Calculated properties

Within DFT-LDA, tetragonal AuMg4 [I4/mmm] is found to have a density of states N(E) averaged over approximately E_F ± 0.2 eV of 0.349 states/eV per atom. orthorhombic Ta5W [Cmmm] was studied in r2SCAN meta-GGA, where its density of states N(E) averaged over approximately E_F ± 0.2 eV equals 1.062 states/eV per atom. La2Ag2O5 [C2/m] (at 8 GPa) was studied in EV93, where its density of states N(E) averaged over approximately E_F ± 0.2 eV equals 0.273 states/eV per atom. Within DFT (PBEsol), tetragonal SnGeP2 [I-42d] is found to have a density of states N(E) averaged over approximately E_F ± 0.2 eV of 0.287 states/eV per atom. monoclinic ZrWSe4 [P2/m] was studied in r²SCAN+rVV10, where its density of states N(E) averaged over approximately E_F ± 0.2 eV equals 0.524 states/eV per atom, its isotropic shear modulus μ (Hill approximation) equals 29.16 GPa, its Hill Young's modulus E_H equals 70.51 GPa and its Poisson's ratio (Voigt–Reuss–Hill average) equals 0.209. Within WC+SOC, cubic SbRh3 [Pm-3m] (-1.2% biaxial strain in the (001) plane) is found to have a density of states N(E) averaged over approximately E_F ± 0.2 eV of 0.597 states/eV per atom and a mean carrier speed at the Fermi energy of 3.174 10⁵ m/s. Within WC, hexagonal Be [P63/mmc] is found to have a density of states N(E) averaged over approximately E_F ± 0.2 eV of 0.069 states/eV per atom, a free-carrier plasma energy averaged over all directions of 5.698 eV, an intraband plasma frequency ω_p (E ∥ ab) of 6.054 eV, an intraband plasma frequency ω_p (E ∥ c) of 4.910 eV, an orientationally averaged ρλ figure of merit of 19.08 10⁻¹⁶ Ω m² and an in-plane ρλ product of 17.41 10⁻¹⁶ Ω m². Within HISS, hexagonal ScRhGe [P-62m] is found to have a density of states N(E) averaged over approximately E_F ± 0.2 eV of 0.224 states/eV per atom.